Simulation summary

## polar orthorhombic Pca2₁ HfO2 with Si on an Hf site paired with a vacant O site at the 180° domain wall on (100), tetragonal-reversed, polar-in-register wall, charge 0, positions (0, 0, 0) and (0.25, -0.25, 0.25) of the non-polar parent unit cell, 3-fold coordinated O, one defect every 51 Å² of wall, wall advancing by O crossing the cation plane
LDA on r²SCAN+rVV10 geometries results
remark: not checked against measurements; the defect partly reverses its neighbours; a well on the path isn't counted
ΔE_barrier for the DW to pass the defect, overall, easier direction: 0.851 eV
highest overall energy barrier for domain-wall motion past the defect in the harder direction: 1.265 eV